Simulation summary

Na3Ni2ScO6 (C2/m) by r2SCAN+U -> VB1–VB2 splitting in the spin channel of the VBM 0.02 eV